Simulation summary

Calculations on InAl2F9 [P321] with r2SCAN yield a Wulff shape elongation of 1.05, an equilibrium crystal shape (ECS) flatness of 1, a largest {hkl} Wulff area fraction of 28 %, a ⟨γ⟩_Wulff of 0.94 J/m^2, a formation energy at a particle size of 5 nm of -3.397 eV per atom and a sphericity of the Wulff shape of 0.97.
With r2SCAN, we obtain for La10Os7Ir3Si10 [P21] a Wulff shape elongation of 1.03, an equilibrium crystal shape (ECS) flatness of 1.01, a ⟨γ⟩_Wulff of 1.30 J/m^2, a formation energy at a particle size of 5 nm of -0.523 eV per atom and a sphericity of the Wulff shape of 0.94.
With r²SCAN+rVV10, we obtain for Th3As4 [Pnma] a Wulff shape elongation of 1.1, an equilibrium crystal shape (ECS) flatness of 1.06, a largest {hkl} Wulff area fraction of 19 %, a ⟨γ⟩_Wulff of 1.15 J/m^2, a formation energy at a particle size of 5 nm of -1.159 eV per atom and a sphericity of the Wulff shape of 0.96.
With r2SCAN, we obtain for α-PbO2-type TiO2 a Wulff shape elongation of 1.07, an equilibrium crystal shape (ECS) flatness of 1.09, a largest {hkl} Wulff area fraction of 54 %, a ⟨γ⟩_Wulff of 1.09 J/m^2, a formation energy at a particle size of 5 nm of -3.230 eV per atom and a sphericity of the Wulff shape of 0.94. In experiments on TiO2 (rutile, P42/mnm), the mean surface energy is 2.2 J/m² (calorimetry).
With r²SCAN+rVV10, we obtain for Cs3Ta18W12Sn2Sb4 [C2/m] a Wulff shape elongation of 1.11, an equilibrium crystal shape (ECS) flatness of 10.97, a largest {hkl} Wulff area fraction of 86 %, a ⟨γ⟩_Wulff of 0.44 J/m^2 and a sphericity of the Wulff shape of 0.40.
Calculations on BiIn2O5 [C2/c] with r2SCAN yield a Wulff shape elongation of 1.13, an equilibrium crystal shape (ECS) flatness of 1.03, a largest {hkl} Wulff area fraction of 34 %, a ⟨γ⟩_Wulff of 0.73 J/m^2, a formation energy at a particle size of 5 nm of -1.381 eV per atom and a sphericity of the Wulff shape of 0.92.
With r²SCAN+rVV10, we obtain for laitakarite (Bi4Se3) [R-3m] a Wulff shape elongation of 1, an equilibrium crystal shape (ECS) flatness of 2.21, a largest {hkl} Wulff area fraction of 45 %, a ⟨γ⟩_Wulff of 0.36 J/m^2, a formation energy at a particle size of 5 nm of -0.209 eV per atom and a sphericity of the Wulff shape of 0.84.
Calculations on Y3CuO6 [P-1] with r²SCAN+U yield a Wulff shape elongation of 1.1, an equilibrium crystal shape (ECS) flatness of 1.19, a largest {hkl} Wulff area fraction of 33 %, a ⟨γ⟩_Wulff of 1.17 J/m^2, a formation energy at a particle size of 5 nm of -2.994 eV per atom and a sphericity of the Wulff shape of 0.88.
With r2SCAN, we obtain for Sc2Zr3N4 [P-3m1] a Wulff shape elongation of 1.06, an equilibrium crystal shape (ECS) flatness of 1, a largest {hkl} Wulff area fraction of 92 %, a ⟨γ⟩_Wulff of 1.48 J/m^2, a formation energy at a particle size of 5 nm of -1.677 eV per atom and a sphericity of the Wulff shape of 0.82.
Calculations on Rh [Fm-3m] with r2SCAN yield a Wulff shape elongation of 1, an equilibrium crystal shape (ECS) flatness of 1, a ⟨γ⟩_Wulff of 2.44 J/m^2, a formation energy at a particle size of 5 nm of 0.265 eV per atom and a sphericity of the Wulff shape of 0.95.
With r2SCAN, we obtain for LT-HfMo2O8 (remark: with most of the surface rearranged) a Wulff shape elongation of 1.14.
With r2SCAN, we obtain for Ba8Hf6O19 [P4/mmm] a Wulff shape elongation of 1, an equilibrium crystal shape (ECS) flatness of 2.04, a largest {hkl} Wulff area fraction of 51 % and a ⟨γ⟩_Wulff of 0.84 J/m^2.
Calculations on RbHf6N7 [P3m1] with r2SCAN yield a Wulff shape elongation of 1, an equilibrium crystal shape (ECS) flatness of 4.32, a largest {hkl} Wulff area fraction of 70 %, a ⟨γ⟩_Wulff of 0.87 J/m^2, a formation energy at a particle size of 5 nm of -1.617 eV per atom and a sphericity of the Wulff shape of 0.64.
With r²SCAN+rVV10, we obtain for ZnSb2O4 [Pbcn] a Wulff shape elongation of 1.75, an equilibrium crystal shape (ECS) flatness of 1.9, a largest {hkl} Wulff area fraction of 46 %, a ⟨γ⟩_Wulff of 0.36 J/m^2, a formation energy at a particle size of 5 nm of -1.414 eV per atom and a sphericity of the Wulff shape of 0.79.
Calculations on CsNb16Si4Te16 [C2/m] with r²SCAN+rVV10 yield a Wulff shape elongation of 6.54, an equilibrium crystal shape (ECS) flatness of 1.25, a largest {hkl} Wulff area fraction of 41 %, a ⟨γ⟩_Wulff of 0.23 J/m^2, a formation energy at a particle size of 5 nm of -0.681 eV per atom and a sphericity of the Wulff shape of 0.63.
Calculations on Fe6GeSb3 [Cmcm] with r2SCAN (remark: with most of the surface rearranged) yield a Wulff shape elongation of 1, an equilibrium crystal shape (ECS) flatness of 1.15, a largest {hkl} Wulff area fraction of 24 %, a ⟨γ⟩_Wulff of 0.82 J/m^2, a formation energy at a particle size of 5 nm of 0.233 eV per atom and a sphericity of the Wulff shape of 0.95.
With r2SCAN, we obtain for RbNb5O13 [P2/c] (remark: with most of the surface rearranged) a Wulff shape elongation of 1.16, an equilibrium crystal shape (ECS) flatness of 1.63, a largest {hkl} Wulff area fraction of 35 %, a ⟨γ⟩_Wulff of 0.67 J/m^2, a formation energy at a particle size of 5 nm of -2.776 eV per atom and a sphericity of the Wulff shape of 0.88.
Calculations on Bi3Ga5O12 [P1] with r2SCAN yield a Wulff shape elongation of 1.11 and an equilibrium crystal shape (ECS) flatness of 1.08.
Calculations on Ti5N6 [Cmc21] with r2SCAN yield a Wulff shape elongation of 1.01, an equilibrium crystal shape (ECS) flatness of 1.04, a largest {hkl} Wulff area fraction of 33 %, a ⟨γ⟩_Wulff of 1.79 J/m^2, a formation energy at a particle size of 5 nm of -1.551 eV per atom and a sphericity of the Wulff shape of 0.95.
Calculations on Ti3O [P-31c] with r2SCAN yield a Wulff shape elongation of 1, an equilibrium crystal shape (ECS) flatness of 1.08, a ⟨γ⟩_Wulff of 2.09 J/m^2, a formation energy at a particle size of 5 nm of -1.297 eV per atom and a sphericity of the Wulff shape of 0.93.
With r²SCAN+rVV10, we obtain for Ta3Ge [P42/n] a Wulff shape elongation of 1.1, an equilibrium crystal shape (ECS) flatness of 1, a largest {hkl} Wulff area fraction of 37 %, a ⟨γ⟩_Wulff of 2.71 J/m^2, a formation energy at a particle size of 5 nm of 0.022 eV per atom and a sphericity of the Wulff shape of 0.95.
Calculations on Sc7GaN7 [P3m1] with r2SCAN yield a Wulff shape elongation of 1, an equilibrium crystal shape (ECS) flatness of 1.14, a ⟨γ⟩_Wulff of 1.39 J/m^2, a formation energy at a particle size of 5 nm of -1.768 eV per atom and a sphericity of the Wulff shape of 0.83.
Calculations on Hf3GaC2 [P63/mmc] with r2SCAN yield a Wulff shape elongation of 1, an equilibrium crystal shape (ECS) flatness of 1.09, a largest {hkl} Wulff area fraction of 41 %, a ⟨γ⟩_Wulff of 2.44 J/m^2, a formation energy at a particle size of 5 nm of -0.653 eV per atom and a sphericity of the Wulff shape of 0.94.
Calculations on Ta49As6Se17 [Pm] with r²SCAN+rVV10 yield a Wulff shape elongation of 1, an equilibrium crystal shape (ECS) flatness of 4.71, a largest {hkl} Wulff area fraction of 71 %, a ⟨γ⟩_Wulff of 0.80 J/m^2, a formation energy at a particle size of 5 nm of -0.298 eV per atom and a sphericity of the Wulff shape of 0.61.
Calculations on LiZnGaSi3S3 [P2/m] with r²SCAN+rVV10 yield a Wulff shape elongation of 1.27, an equilibrium crystal shape (ECS) flatness of 2.76, a largest {hkl} Wulff area fraction of 60 %, a ⟨γ⟩_Wulff of 0.62 J/m^2, a formation energy at a particle size of 5 nm of -0.593 eV per atom and a sphericity of the Wulff shape of 0.73.
Calculations on Sc2Zr2N3 [C2/m] with r2SCAN yield a Wulff shape elongation of 1.14, an equilibrium crystal shape (ECS) flatness of 1.01, a largest {hkl} Wulff area fraction of 66 %, a ⟨γ⟩_Wulff of 1.51 J/m^2, a formation energy at a particle size of 5 nm of -1.585 eV per atom and a sphericity of the Wulff shape of 0.82.
Calculations on Ti4ON [I41md] with r²SCAN+rVV10 yield a Wulff shape elongation of 1, an equilibrium crystal shape (ECS) flatness of 1.15, a largest {hkl} Wulff area fraction of 62 %, a ⟨γ⟩_Wulff of 2.33 J/m^2, a formation energy at a particle size of 5 nm of -1.521 eV per atom and a sphericity of the Wulff shape of 0.93.
With r2SCAN, we obtain for Ti3RuO8 [Immm] a Wulff shape elongation of 1.69, an equilibrium crystal shape (ECS) flatness of 1.13, a largest {hkl} Wulff area fraction of 36 %, a ⟨γ⟩_Wulff of 0.95 J/m^2, a formation energy at a particle size of 5 nm of -2.659 eV per atom and a sphericity of the Wulff shape of 0.85.
Calculations on ω-Zr [P6/mmm] with r2SCAN yield a Wulff shape elongation of 1, an equilibrium crystal shape (ECS) flatness of 1.06, a largest {hkl} Wulff area fraction of 28 %, a ⟨γ⟩_Wulff of 1.85 J/m^2, a formation energy at a particle size of 5 nm of 0.329 eV per atom and a sphericity of the Wulff shape of 0.97. Measurements on Zr (α (hcp), P63/mmc) find a mean surface energy of 1.9 J/m².
Calculations on Sr7Ru12O36(O2)2 [C2/m] with r2SCAN (remark: with most of the surface rearranged) yield a Wulff shape elongation of 1.01 and a largest {hkl} Wulff area fraction of 64 %.
With r²SCAN+rVV10, we obtain for PbNd4Te3 [I4/mmm] a Wulff shape elongation of 1.02, an equilibrium crystal shape (ECS) flatness of 1, a largest {hkl} Wulff area fraction of 59 %, a ⟨γ⟩_Wulff of 0.65 J/m^2, a formation energy at a particle size of 5 nm of -1.337 eV per atom and a sphericity of the Wulff shape of 0.82.
With r2SCAN, we obtain for Zr4CN [I41md] a Wulff shape elongation of 1.08, an equilibrium crystal shape (ECS) flatness of 1, a largest {hkl} Wulff area fraction of 48 %, a ⟨γ⟩_Wulff of 2.05 J/m^2, a formation energy at a particle size of 5 nm of -0.770 eV per atom and a sphericity of the Wulff shape of 0.94.